First-principles data

r2SCAN ΔSCF on r2SCAN+rVV10 geometries run on hydroxyl-terminated α-Al2O3(0001) at a bridging OH coverage of 15.3 nm⁻², C atom (in a molecule with no bond to the surface; bonded to 3 C and Ru; one of 2 alike) of intact adsorbed tricarbonyl(2,3-dimethylbutadiene)ruthenium, adsorption density 0.73 nm⁻² (remark: its lab check passed, but had no case like this) finished: C 1s binding energy (referenced to the vacuum level of the adsorbate-free surface, calibrated to one measured line) = 289.68 eV
PBEsol ΔSCF on r2SCAN+rVV10 geometries run on bare β-Si3N4 (0001) surface, surface N atom (bonded to 3 Si, and to Hf of the adsorbate; level with the adsorbate-free surface's top heavy atom) beside reacted HfCp(NMe2)3 (split into C11H22HfN3 (on N and Si) and H (on N)), adsorption density 0.67 nm⁻² (remark: its lab check passed, but had no case like this; the surface is metastable, as it has a lower form; other products may be lower) finished: N 1s binding energy (referenced to the vacuum level of the adsorbate-free surface, calibrated to one measured line) = 402.84 eV, ΔBE(N 1s) vs. the substrate peak = 0.03 eV
PBEsol on HSE06 geometries run on monoclinic zirconium(IV) oxide (P2_1/c), fluorine–fluorine defect pair (F_O–F_O), charge +1, spin 1/2, on the O site with 3 Zr at a mean 2.09 Å and the O site with 3 Zr at a mean 2.09 Å, about C1 symmetry, nucleus: Zr with 7 O at 2.07 to 2.30 Å, 3.33 Å from the atom with the most spin (remark: hardly checked against measurements for such a metal; the orbital term is left out, and may be large; the isotropic part lacks core polarization) finished: b(⁹¹Zr) (axial hf coupling, A∥ = a + 2b) = -1.81 MHz
harmonic transition-state theory on r2SCAN+rVV10//rev-vdW-DF2 run on RhCl(CO)2(ads) → Rh(CO)2(ads) + Cl(ads) on Si-terminated RhSi(011), MnP structure with axes b < a < c, at an H precoverage of 12.6 nm⁻², supercell area of 1.58 nm² (remark: the same calculation in rev-vdW-DF2 missed its lab check on clean surfaces' barriers; the layer rearranges into a higher form than its reference, and a lower one may exist; may be too fast, as any rise to the separated fragments isn't counted) finished: log10 of the probability of reaction per impinging gas molecule at 300 °C, provided the layer does not block it = 0.0
r2SCAN-D4//ωB97X-D3(BJ) run on gas-phase GeH4 activation by RhCl3 through oxidative addition to yield RhH(GeH3)Cl3 (remark: the same calculation in ωB97M-V missed its lab check on transition metals' reaction enthalpies; a ground state's spin is unsure; a species has a lower, rearranged form) finished: ΔH_rxn at 298 K = -94.8 kJ/mol
r²SCAN run on a-InGaZnO (In:Ga:Zn = 1:3:6), O atom (bonded to 2 Ga and 1 Zn; 3.15 Å from the defect) at an O vacancy holding one H (charge -1; as H on metal; the missing O was bonded to 4 Zn; nearest metals Zn at 1.6 Å, Zn at 1.8 Å, Zn at 1.8 Å, Zn at 2.3 Å and Zn at 3.1 Å) (remark: not checked against measurements; a learned potential made the glass; metals trap two of the electrons, and in HSE06 such forms are almost never as stable as charge +1; without the cell's charged background, about 0.2 eV higher per unit of positive charge; with the core hole its sign may differ) finished: initial-state O 1s core-level shift (CLS) from the mean O binding energy in the defect-free film = -0.06 eV, initial-state ΔBE(O 1s) vs. the same atom without the defect = -0.34 eV
r²SCAN run on In diffusion along the coincidence interface of Rh(111) with Al-terminated α-Al2O3(0001), 3:1 lattice match, 30° rotation, strains of -2.2% and -2.2% in Al2O3 (remark: this method missed its lab check; an idealized interface; the cell's two interfaces act on each other across the thin layer) finished: activation energy for diffusion along [-101] (including any defect formation energy) = 1.82 eV, activation energy for diffusion along [1-21] (including any defect formation energy) = 1.82 eV, activation energy in the easiest direction minus the bulk value = -1.61 eV, segregation-corrected activation energy difference, Qgb + E_seg − Q_bulk (easiest direction) = -1.98 eV
r²SCAN run on amorphous Ga-Zn oxide (Ga:Zn = 2:1), Ga atom (bonded to 4 O at 1.78 to 1.87 Å), defect-free, quenched sample 8 (remark: such values missed their lab check; a learned potential made the glass) finished: C_Q(⁷¹Ga) = 14.7 MHz, asymmetry ηQ of the quadrupole coupling tensor = 0.07
r²SCAN run on F/Si(100) at a coverage of 13.5 atoms/nm² (starting from the clean p(2×2) buckled-dimer surface), one impact of a neutral 25 eV Ne atom, impinging normally, impact parameters 0.72 Å (F, 1.0 Å above the top) and 1.81 Å (Si, 0.2 Å below the top), slab 0 K (remark: not checked against measurements; one trajectory, not a mean; too near zero to tell its sign) finished: ΔE from the pre-impact slab and free projectile to the relaxed slab and everything that left it, at rest = -0.13 eV
r²SCAN run on amorphous In2O3, In atom (bonded to 5 O and 1 H; to 6 O without the defect; 2.40 Å from the defect) at interstitial H (charge -1; as H on metal; nearest metals In at 2.1 Å, In at 2.2 Å, In at 2.4 Å, In at 2.5 Å and In at 3.2 Å) (remark: not checked against measurements; a learned potential made the glass; usually not the lowest form at this charge; includes a lasting rearrangement of the glass; without the cell's charged background, about 0.2 eV higher per unit of positive charge; with the core hole its sign may differ) finished: initial-state In 1s core-level shift (CLS) from the mean In binding energy in the defect-free film = -0.19 eV, initial-state ΔBE(In 1s) vs. the same atom without the defect = 0.13 eV
TASK on r2SCAN geometries run on GaAs (F-43m) with P replacing 3.12% of the As atoms (6.9×10²⁰ cm⁻³), periodic charge-neutral doping, pristine r2SCAN lattice constants, SOC not included (remark: the same calculation in HSE06 missed its lab check) finished: computed doping-induced band gap change between the host-like band edges = 0.007 eV
r2SCAN-D4/SMD//B3LYP-D4 run on the aqueous cleavage of the Si-O bond of SiF3-OTi(OH)3 (a cluster model of a silicate of Ti) by HF, 3 further explicit waters, etchant at 1 mol/L, associative path (remark: this method missed its lab check; the metal has fewer neighbors than in many solids, so may react far more easily than its film; the metal may hold too few waters; forms with a further bridge, which can be much lower, were left out) finished: overall free-energy barrier ΔG‡ (25 °C, largest climb from the reactants or any earlier minimum) = 42.6 kJ/mol, log10 of the Eyring rate constant per bond (s⁻¹) at 25 °C and 1 M etchant = 5.3
r2SCAN+rVV10 run on alpha-cristobalite SiO2 (101) surface carrying 4.9 × 10¹⁴ single silanols/cm², band of the symmetric C-H stretch of CH3 bonded to N (one mode per cell) at the reacting site after the step O-HfCl3* + MeNH2 → O-HfCl2(NHMe)* + HCl (earlier: HfCl4 binds at O-H and loses Cl as HCl), 1.6 nm² surface cell (remark: such values missed their lab check in r2SCAN+rVV10; the product may have lower forms) finished: harmonic frequency ω = 3003 cm⁻¹, anharmonic wavenumber estimated from a Morse potential = 2875 cm⁻¹, harmonic freq. (deuterated, H → D) = 2157 cm⁻¹
r²SCAN run on amorphous oxide of In and Zn in the atomic ratio 1:2, metal with a share of the trapped electrons at interstitial H (charge -1; with two electrons trapped on metals) (remark: such values missed their lab check, which had only other elements; a learned potential made the glass; most sites may ionize in a larger cell; most sites include a lasting rearrangement of the glass; most sites are probably less stable than at charge +1) finished: absolute value of C_Q(¹¹⁵In), averaged over 32 In-occupied sites = 274 MHz, lowest absolute value of C_Q(¹¹⁵In) across 32 sites occupied by indium = 103 MHz, maximum magnitude of the ¹¹⁵In quadrupolar coupling constant C_Q over 32 In sites = 501 MHz, 1σ width of the distribution of indium-115 quadrupolar coupling (C_Q) magnitudes over 32 In sites = 100 MHz, ¹¹⁵In C_Q magnitude (mean of the 12 sites with 3 O neighbors) = 341 MHz, ¹¹⁵In C_Q magnitude (mean of the 16 sites with 4 O neighbors) = 258 MHz
PBEsol on HSE06 geometries run on zinc-blende GaAs (F-43m), Mn on Ga's site, charge 0, spin 2, about C3v symmetry, nucleus: Ga with 4 As at 2.44 to 2.46 Å, 4.01 Å from the atom with the most spin, mean of 3 alike finished: local spin population from Voronoi analysis = 0.011 electrons
r²SCAN run on SiC (carborundum) (P6_3mc), V substituting for Si at the C-core basal-plane 90° Shockley partial, 4H polytype, Burgers vector 1/3⟨1-100⟩, line along ⟨11-20⟩, glide plane (0001), core structure: glide set, with the single-period reconstruction, one defect per 12.3 Å of line (remark: this method missed its lab check in Si) finished: defect–dislocation binding energy for q = 0, positive for attraction = 1.23 eV, defect–dislocation binding energy for q = +1, positive for attraction = 1.15 eV, defect–dislocation binding energy for q = -1, positive for attraction = 1.14 eV
PBEsol (partly with r2SCAN force constants) + T-matrix and Boltzmann transport run on zinc-blende ZnSe, interstitial hydrogen atom, 1E20 defects/cc, defect charge +1, free-carrier scattering off (remark: the same calculation in r2SCAN missed its lab check on dopants that give free carriers; the defect's scattering is probably a little low; rough, as an atom is too loosely held to be harmonic) finished: κph at room temperature for a 20 nm phonon-boundary scattering length = 3.08 W m⁻¹ K⁻¹, κph at room temperature for a 100 nm phonon-boundary scattering length = 5.16 W m⁻¹ K⁻¹, κph at room temperature for a 1000 nm phonon-boundary scattering length = 7.47 W m⁻¹ K⁻¹
optB88-vdW//rev-vdW-DF2 run on the reaction Mo(CH2CHCH2)Cp(CO)2* + H* → Mo(CH2CHCH2)(CO)2* + CpH* on Mo(321) precovered with 10.8 H per nm², 1.67 nm² cell (remark: the same calculation in rev-vdW-DF2 missed its lab check on clean surfaces' barriers; an adsorbate's ring lies on the surface, and has nearly left its metal; the barrier may be too high, as the path starts above the reactants' lowest state; a lower path, on which other bonds change too, may exist; the barrier may be too low, as DFT didn't follow the whole path; DFT didn't follow the whole path) finished: activation energy relative to the separately adsorbed reactants = 1.63 eV
r2SCAN+rVV10 run on CO2 adsorbed on hydroxylated monoclinic HfO2(001) with 7.6 × 10¹⁴ bridging OH per cm², molecular adsorption, coverage 0.95 nm⁻² (remark: a bond of the surface opens) finished: shortest adsorbate–surface O–Hf distance = 2.16 Å, shortest adsorbate–surface C–O distance = 1.28 Å, shortest hydrogen bond donated by surface O-H groups, H···O distance = 1.91 Å, largest change in d(C–O) from the free to the adsorbed molecule = 0.261 Å
r2SCAN+rVV10 run on Ru(0001), with a quarter layer of O in hcp hollows (2×2), O atom (in a molecule with no bond to the surface; bonded to C and Si) of intact adsorbed SiMe3(OEt), coverage 0.99 per nm² finished: O–C bond length = 1.43 Å, O–Si bond length = 1.66 Å, height z (z = 0 at the top heavy atom of the adsorbate-free surface) = 1.7 Å
HSE06 run on an O vacancy near the interface of monoclinic ZrO2(001) on amorphous SiO2, 1.8 Å into the monoclinic ZrO2 from interface 2, at a site bonded to 3 Zr, Fermi level at the VBM of monoclinic ZrO2, against O2 molecules (remark: one site in one model; not checked against measurements) finished: defect formation energy E_f for q = +1 = 2.25 eV, defect formation energy E_f for q = 0 = 6.43 eV, defect formation energy E_f for q = -1 = 11.65 eV, defect formation energy E_f for q = -2 = 16.97 eV
PBEsol run on bare Si0.5Ge0.5(001)-2×1, band of the Si-H stretch of SiH3 bonded to Si (the higher in wavenumber of 2 such; 2 modes per cell) at the reacting site after the step Si2H6(g) → Si2H5* + H* (at the two atoms of one dimer (bare Si and bare Si)), 2.5 nm² surface cell (remark: the product may have lower forms) finished: intensity-weighted mean harmonic frequency = 2134 cm⁻¹
RPBE//rev-vdW-DF2 run on reaction AlH(Cp)* → AlH* + (Cp)* on Al/Cu-terminated θ-CuAl2(101) (remark: DFT didn't follow the whole path) finished: forward activation barrier from the adsorbed reactant = 1.00 eV
G0W0@ωB97X-D3(BJ)//ωB97X-D3(BJ) run on gaseous Ni(CO)4, name: tetracarbonylnickel (remark: not checked against measurements) finished: negative of the energy of occupied level 1 relative to vacuum, counted from the highest, degenerate levels grouped = 8.6 eV, negative of the energy of occupied level 2 relative to vacuum, counted from the highest, degenerate levels grouped = 9.5 eV, negative of the energy of occupied level 3 relative to vacuum, counted from the highest, degenerate levels grouped = 15.0 eV, negative of the energy of occupied level 4 relative to vacuum, counted from the highest, degenerate levels grouped = 16.3 eV, negative of the energy of occupied level 5 relative to vacuum, counted from the highest, degenerate levels grouped = 16.8 eV, negative of the energy of occupied level 6 relative to vacuum, counted from the highest, degenerate levels grouped = 19.2 eV